Calculated properties

* GaN (0001) slab carrying 0.75 F per top Ga, reaction Ga* + F* + Ga(NMe2)3(g) → Ga(NMe2)* + GaF(NMe2)2(g) at a top Ga atom (originally bonded to 3 N and 3 F), 1.40 nm² cell: HSE06-D3(BJ)//r2SCAN+rVV10 (remark: not checked against measurements; the polar slab has an unscreened field) reaction energy of the ligand's uptake -0.95 eV
* amorphous oxide with a metal composition of In:Ga:Zn = 4:1:1, O atom (bonded to 2 In and 1 Ga; 3.48 Å from the defect) at interstitial H (charge +1; as a hydroxyl; nearest metals Ga at 2.3 Å, Ga at 2.6 Å, In at 2.7 Å, Zn at 3.2 Å and In at 3.2 Å): HSE06 on r2SCAN geometries (remark: such values missed their lab check; a learned potential made the glass) quadrupole coupling C_Q of ¹⁷O 6.05 MHz
* HfZrO4 (space group P2_1), Sr at the Hf position, an ordered alloy, in the growth that favours it most, with chemical potentials relative to the elements of -5.72 eV for Sr and -9.21 eV for Hf: r2SCAN with HSE06 band edges + a polaron self-interaction correction (remark: not checked against measurements) formation energy with Fermi level at valence band top (charge -1) 5.19 eV
* the reaction Mo(PhEt)2* → Mo(cyclo[C(CHCH3)CHCHCHCHCH])(PhEt)* + H* on Mo(321) precovered with 7.8 O per nm², 1.67 nm² cell, PhEt: ethylbenzene: harmonic transition-state theory on rev-vdW-DF2 (remark: this method missed its lab check on clean surfaces' barriers; may be too fast, as any rise to the separated fragments isn't counted) log10 of the reaction probability per collision from the gas (300 °C, if the layer doesn't block it) 0.0
* hydroxylated α-cristobalite SiO2(101) (4.9 OH/nm², single silanols), etch step (*O)3Si(CH3) + HF(g) + H2O(g) → (*O)3SiF + CH4(g) + H2O(g) (HF replacing CH3, with H2O as the proton's relay), 1.63 nm² cell: RPBE//r2SCAN+rVV10 (remark: not checked against measurements; other bonds change too) reaction energy (from the separated reactants to the separated products) -1.42 eV, reaction energy (from the separated reactants to the adsorbed products, before desorption) -1.44 eV, desorption energy of both gaseous products 0.02 eV
* 4H-SiC (space group P6_3mc), C vacancy complexed with vanadium at the Si position, 4H polytype, charge -2, spin 1/2, on the hexagonal site of C and the quasi-cubic site of Si, about Cs symmetry, nucleus: Si with 4 C at 1.84 to 1.92 Å, 3.26 Å from the atom with the most spin, mean of 2 alike: r2SCAN on HSE06 geometries (remark: the isotropic part lacks core polarization) isotropic ²⁹Si hyperfine coupling a -21.5 MHz, axial ²⁹Si hyperfine coupling b (A∥ = a + 2b) -0.85 MHz
* H/Si(100)-(2×1) with one H at each end of every dimer, reaction Si-H* + AlH3(NMe3) → Si-AlH2(NMe3)* + H2 (ligand exchange on a hydrogen-ended surface), 1.18 nm² cell: HSE06-D3(BJ)//r2SCAN+rVV10 (remark: its k-points omit Γ, so the gap may be too wide) lowest unoccupied level of the slab (after the step, with any gaseous product gone, relative to vacuum) -2.40 eV
* zircon-type HfSiO4, P at the Si position complexed with Al at the Si position, charge 0: r²SCAN (remark: such values missed their lab check) initial-state O 1s binding-energy shift from the perfect crystal (one atom 1.8 Å from the defect's centre) 0.95 eV, initial-state O 1s binding-energy shift from the perfect crystal (one atom 1.9 Å from the defect's centre) -0.76 eV, initial-state O 1s binding-energy shift from the perfect crystal (mean over 2 atoms 2.0 Å from the defect's centre) 0.96 eV, initial-state O 1s binding-energy shift from the perfect crystal (mean over 2 atoms 2.1 Å from the defect's centre) -0.80 eV, initial-state O 1s binding-energy shift from the perfect crystal (one atom 3.3 Å from the defect's centre) 0.99 eV, initial-state O 1s binding-energy shift from the perfect crystal (one atom 3.5 Å from the defect's centre) -0.83 eV
* a-InGaZnO4 (cooling rate 3 K/ps), Zn atom (bonded to 4 O; 3.30 Å from the defect) at an O vacancy (charge +2; the missing O was bonded to 2 In and 2 Zn; nearest metals Zn at 2.1 Å, In at 2.2 Å, In at 2.3 Å, Zn at 2.5 Å and Ga at 2.7 Å): LAK on r2SCAN geometries (remark: such values missed their lab check; a learned potential made the glass; includes a lasting rearrangement of the glass) quadrupole coupling C_Q of ⁶⁷Zn 20.9 MHz
* monoclinic HfO2, interstitial Li complexed with Zr at the Hf position, charge +1: r²SCAN Bader charge of O (one atom 3.9 Å from the defect's centre) -1.35 e, Bader charge of O (one atom 4.0 Å from the defect's centre) -1.29 e, Bader charge of O (one atom 4.8 Å from the defect's centre) -1.35 e, Bader charge of O (one atom 5.1 Å from the defect's centre) -1.34 e
* cubic W (space group Im-3m), Cr randomly substituted for W, 6.0 per 100 lattice sites: r2SCAN on PBEsol geometries rough share of the projected density of states at the Fermi level (on W) 88 %, rough share of the projected density of states at the Fermi level (on Cr) 12 %
* clean Ru(0001), band of the rock of CH2 bonded to C and two Ru (the 3rd highest in wavenumber of 3 such; one mode per cell) at the reacting site after the step Et* → CH2=CH2* + H* (earlier: Et is adsorbed alone), 1.0 nm² cell: rev-vdW-DF2 (remark: such values missed their lab check in r2SCAN+rVV10; the product may have lower forms) harmonic wavenumber 673 cm-1
* gaseous Pt(CO)2(PF3), name: dicarbonyl(trifluorophosphine)platinum: binary-encounter-Bethe (BEB) theory on G0W0 levels//ωB97X-D3(BJ) (remark: not checked against measurements) peak total electron-impact ionization cross section 18.3 Å², electron energy at the peak of the ionization cross section 92 eV
* amorphous oxide of Ga and Zn in the atomic ratio 1:1, O atom (bonded to 1 Ga and 3 Zn; 2.94 Å from the defect) at interstitial H (charge -1; as a hydroxyl; nearest metals Ga at 2.5 Å, Ga at 2.6 Å, Zn at 2.6 Å, Zn at 2.9 Å and Zn at 3.4 Å): r²SCAN (remark: not checked against measurements; a learned potential made the glass; metals trap two of the electrons; includes a lasting rearrangement of the glass; without the cell's charged background, about 0.2 eV higher per unit of positive charge; with the core hole its sign may differ) initial-state O 1s binding-energy shift (relative to its element's mean in the defect-free film) 0.36 eV, initial-state O 1s binding-energy shift (relative to the same atom without the defect) 0.16 eV
* Zn-substituted BeO in the zinc blende structure, with a Zn cation site fraction of 16.7%, stress-free, one quasi-random Be40Zn8O48 cell: HSE06 on r2SCAN+rVV10 geometries (remark: this method missed its lab check) calculated band gap (counting any defect levels) 6.50 eV
* amorphous In-Zn oxide (In:Zn = 1:2), Zn atom (bonded to 4 O; to 5 O without the defect; 3.47 Å from the defect) at interstitial H (charge -1; as a hydroxyl; nearest metals Zn at 2.2 Å, Zn at 2.2 Å, Zn at 2.6 Å, In at 2.7 Å and In at 2.9 Å): LAK on r2SCAN geometries (remark: such values missed their lab check; a learned potential made the glass; it may ionize in a larger cell; metals trap two of the electrons, and in HSE06 such forms are almost never as stable as charge +1) quadrupole coupling C_Q of ⁶⁷Zn 15.4 MHz
* clean Ge(111)-2×2 adatom surface, reaction SbH3(g) → SbH2* + H* (dissociative adsorption; SbH2 goes to the Ge adatom and H to the Ge rest atom) at an adatom and the nearest rest atom (bare Ge and bare Ge), 1.66 nm² cell: HSE06-D3(BJ)//r2SCAN+rVV10 (remark: not checked against measurements) adsorption energy before reaction (negative if bound) -0.50 eV, reaction energy (from the separated reactants to the product) -1.48 eV
* Be-doped polar orthorhombic Hf0.5Zr0.5O2 (Pca2₁) with Be on 3.12% of cation sites and charge-compensating vacancies on 1.56% of O sites, (111) film at +2% biaxial strain, one quasi-random Zr16Hf15BeO63 cell, uniform polarization reversal with the polar and spacer layers swapping roles: PBEsol (remark: not checked against measurements) energy of the reversed state relative to the start, with the dopants left in place 0.8 meV per formula unit, spontaneous polarization (half the charge switched along c) 42.4 μC/cm²
* hydroxylated α-Al2O3(0001), with 15.3 bridging OH per nm², reaction O-H* + Sn(iPr)(NMe2)3 → O-Sn(iPr)(NMe2)2* + HNMe2 (first ligand exchange), 1.37 nm² cell: r2SCAN+rVV10 (remark: not checked against measurements; includes a rearrangement after desorption) desorption energy of the gaseous product -0.54 eV
* In on Al's site near the interface of amorphous Al2O3 on amorphous InGa3Zn2O8, 5.2 Å into the amorphous Al2O3 from interface 1, at a site bonded to 6 O, Fermi level at the VBM of amorphous InGa3Zn2O8, against tetragonal In and fcc Al: r²SCAN (remark: one site in one model; not checked against measurements) formation energy (charge +1) 4.45 eV, formation energy (charge 0) 4.74 eV
* reaction Ni(Me-amd)* + H* → Ni* + HMe-amd* on Al-terminated NiAl(100), HMe-amd: N,N'-dimethylacetamidine, Me-amd: N,N'-dimethylacetamidinate: rev-vdW-DF2 (remark: this method puts whole depositions too far uphill) reaction energy (each species adsorbed separately) 0.07 eV
* cubic Y2O3, interstitial O complexed with Al at the Y position, charge +1, spin 1/2, on the Y site with 6 O at a mean 2.28 Å, about C1 symmetry, nucleus: O with 1 O at 1.44 Å, 1 Al at 1.92 Å and 2 Y at 2.51 to 2.67 Å, part of the defect, 2.52 Å from the atom with the most spin: HSE06 (remark: this charge is never the stable one) isotropic ¹⁷O hyperfine coupling a -23.8 MHz, axial ¹⁷O hyperfine coupling b (A∥ = a + 2b) -22.0 MHz, quadrupole coupling eQVzz/h of ¹⁷O -17.6 MHz, field-gradient asymmetry η 0.07, net spin on the atom (in its Voronoi cell) 0.115 electrons, net s spin on the atom (in its PAW sphere) 0.004 electrons
* amorphous oxide of In and Zn in the atomic ratio 1:5, O atom (bonded to 4 Zn; 3.33 Å from the defect) at an O vacancy with one H 2.6 Å away (charge +1; as H on metal; the missing O was bonded to 1 In and 3 Zn; the metals nearest to the vacant site are Zn at 2.4 Å, Zn at 2.6 Å, Zn at 2.7 Å, In at 2.9 Å and Zn at 3.1 Å): LAK on r2SCAN geometries (remark: such values missed their lab check; a learned potential made the glass; includes a lasting rearrangement of the glass) quadrupole coupling C_Q of ¹⁷O -2.46 MHz
* MgZnO2 in space group Pmc2₁ doped to 1.3×10²¹ cm⁻³ with Ga on the Mg sublattice (6.25% of sites), ordered alloy, periodic array of neutral dopants, at the undoped r2SCAN lattice, no spin-orbit coupling: HSE06 on r2SCAN geometries (remark: not checked against measurements) shift of the valence band edge on doping (aligned at the host's cores) -0.047 eV, spectral weight kept by the valence band edge 97 %, share of the valence band edge on Ga 0.2 %, shift of the conduction band edge on doping (aligned at the host's cores) -0.305 eV, spectral weight kept by the conduction band edge 97 %, share of the conduction band edge on Ga 3.7 %